Simulation summary

crystal & symmetry & system & functional & remark & result \\
\hline
Pt$_2$Pd$_2$Sn (110) surface & C2/m & 10.2 Å thick film & r2SCAN+SOC & doubtful: it includes the strain energy of another functional's geometry & surface energy 1.8 J/m2 \\
Hf$_2$NbAg (110) surface & P4/mmm & 9.5 Å thick film & DFT-r2SCAN & - & surface energy 1.9 J/m2 \\
La$_8$SiBi$_5$ & I$\bar{4}$ & neutral Bi monovacancy (site 1 of 2), 28-atom cell, μ$_i$ = μ$_i$(pure element) & SevenNet-0 (machine-learned potential) & - & formation energy 2.5 eV \\
CaBi$_2$ZrO$_6$ & R3 & Sn incorporated on the Bi sublattice (site 2 of 2), on 1 of 8 sublattice sites & DFT-r2SCAN & - & substitution energy 0.6 eV \\
SrY$_2$Al$_9$ & R$\bar{3}$m & Zr incorporated on the Sr sublattice, on 1 of 4 sublattice sites & DFT-PBEsol & - & density of states within about 0.4 eV of the Fermi level 0.473 states/eV per atom \\
melilite-type Ba$_2$MgGe$_2$O$_7$ & - & Cl incorporated on the O sublattice (next to 1 Ge), on 1 of 14 sublattice sites & DFT-PBEsol & - & net spin moment of the cell 0.945 μB; largest spin moment on one atom 0.132 μB \\
Sc$_5$SbTe$_5$ & P$\bar{1}$ & neutral Te monovacancy (site 2 of 3), supercell of 33 atoms & DFT-PBEsol & - & density of states within about 0.4 eV of the Fermi level 0.473 states/eV per atom \\
Ir$_3$Ge & I4/mcm & - & DFT-PBEsol & - & density of states within about 0.4 eV of the Fermi level 0.624 states/eV per atom \\
K$_2$NaInP$_2$ & C2/c & C incorporated on the P sublattice, on 1 of 8 sublattice sites & DFT-HSE06 & doubtful: it includes the strain energy of another functional's geometry & substitution energy 4.8 eV \\
MnCr$_2$TaO$_8$ & Cmmm & - & PBEsol+DMFT & not the ground state & largest lasting moment of a d shell in the paramagnet 2.845 μB; largest instantaneous moment of a d shell 3.047 μB \\
KRuO3 & P21/c & - & BEEF-vdW & - & magnetic moment 0.2 μB/atom \\
GaAl$_3$AsP$_2$Bi & Cm & - & DFT-PBEsol & - & volume 23 Å³/atom \\
Sr3BiO6 & R-3 & Ba substituting for Sr (site 2 of 2), 8.33% Ba & DFT-r2SCAN & - & lattice constant a 6.221 Å; lattice constant c 14.80 Å; mean distance from the doped site to its 6 nearest neighbours 2.801 Å; change in volume per atom 0.570 % \\
Co$_4$CuAgSn$_8$ & C2/m & - & MACE-MPA-0 (machine-learned potential) & - & shear modulus (Hill average) 37.19 GPa; Young's modulus (Hill average) 97.54 GPa; highest zone-centre vibration of the computed cell 208.7 cm⁻¹; energy of mixing from Co2CuSn4 and Co2AgSn4 in the R-3m structure 7.783 meV/atom; Poisson's ratio (Hill average) 0.311; longitudinal speed of sound in a polycrystal 4.057 km/s \\
ordered Sb$_{2}$S$_{0.5}$Se$_{0.5}$Te$_{2}$ & No. 160 & neutral antisite sulfur on the selenium sublattice, 40-atom simulation cell & DFT (LDA) & - & calculated gap between filled and empty levels 0.000 eV \\
AlB2-type BaGa$_2$ & P6/mmm & neutral Ba monovacancy, supercell of 24 atoms & DFT-HSE06 & - & density of states within about 0.4 eV of the Fermi level 0.485 states/eV per atom \\
SrZn$_2$Ge$_2$ (100) surface & P4/nmm & 4.3 Å thick film & rev-vdW-DF2 & doubtful: it includes the strain energy of another functional's geometry & surface energy 0.8 J/m2 \\
La$_4$Cu$_2$O (100) surface & I4/mmm & 4.9 Å thick film & r2SCAN+rVV10 & - & surface energy 1.0 J/m2 \\
Pb3Zn2S2Te3 & Cm & (010) surface, 8.2 Å film & BEEF-vdW & doubtful: it includes the strain energy of another functional's geometry & surface energy 0.2 J/m2 \\
Ca$_4$Ir$_2$PdPtN$_4$ & Fmmm & - & PET-OMat-S (machine-learned potential) & - & volume 17 Å³/atom \\
MgScAu$_2$ & - & (110) film, ca. 9 Å thick & DFT-HSE06 & - & calculated band gap 0.0 eV \\
Cs$_3$LaI$_6$ & P4$_2$/m & Rb incorporated on the Cs sublattice (next to 2 Cs and 8 I), on 1 of 12 sublattice sites & DFT-r2SCAN & - & substitution energy 0.2 eV \\
Nb4SnC2P & P-6m2 & (11-20) surface, 8.1 Å film & mBEEF & - & work function 4.1 eV \\
BaMg$_2$Ge$_2$ (100) surface & I4/mmm & 9.2 Å thick film & r2SCAN+SOC & - & calculated band gap 0.0 eV \\